Computed values

According to HSE06, the lanthanum iron fluoride LaFeF$_6$ (space group Fm$\bar{3}$m) has a calculated energy gap of 5.5 eV.